B₂Ta₂Ti (P4/mbm) (start: r²SCAN) was studied in G0W0@r2SCAN, where its G_0W_0(r²SCAN) QP spectral weight Z at the Fermi energy equals 0.72, its G0W0/r2SCAN relative band narrowing at E_F equals 3 % and its occupied bandwidth from G₀W₀ on top of r²SCAN equals 7.79 eV.